When CuTaO3 in C2/m is calculated with r2SCAN, the net moment is 0.00 μB per atom.